1. amorphous indium zinc oxide with an atomic In:Zn ratio of 1:3, H atom (of a hydroxyl; nearest O at 0.969 and 2.70 Å; its O has Zn at 1.97 Å (which has 4 O), Zn at 2.07 Å (4 O), In at 2.27 Å (5 O)) at interstitial H (charge +1; as a hydroxyl; nearest metals Zn at 2.4 Å, Zn at 2.5 Å, Zn at 2.7 Å, In at 2.8 Å and Zn at 3.0 Å): r²SCAN (remark: such values missed their lab check, which had only other elements; a learned potential made the glass) ²H quadrupolar coupling constant (C_Q) 0.296 MHz, electric field gradient asymmetry parameter 0.03
2. amorphous In-Ga-Zn oxide (In:Ga:Zn = 2:1:3), H atom (neighbours Zn at 1.56 Å (which has 3 O); nearest O at 2.53 and 2.81 Å) at an O vacancy holding two H (charge 0; as two H on metals; the missing O was bonded to 3 In and 1 Zn; nearest metals In at 2.0 Å, In at 2.1 Å, Zn at 2.5 Å, In at 2.6 Å and Zn at 3.2 Å): LAK on r2SCAN geometries (remark: such values missed their lab check, which had only other elements; a learned potential made the glass) ²H quadrupolar coupling constant (C_Q) 0.071 MHz, electric field gradient asymmetry parameter 0.03
3. amorphous gallium zinc oxide with an atomic Ga:Zn ratio of 2:1, H atom (of a hydroxyl; nearest O at 0.987 and 1.74 Å; its O has Ga at 1.84 Å (which has 4 O), Zn at 1.89 Å (4 O)) at interstitial H (charge +1; as a hydroxyl; nearest metals Zn at 2.4 Å, Ga at 2.5 Å, Ga at 2.8 Å, Ga at 2.8 Å and Ga at 2.9 Å): LAK on r2SCAN geometries (remark: such values missed their lab check, which had only other elements; a learned potential made the glass; includes a lasting rearrangement of the glass) ²H quadrupolar coupling constant (C_Q) 0.222 MHz, electric field gradient asymmetry parameter 0.11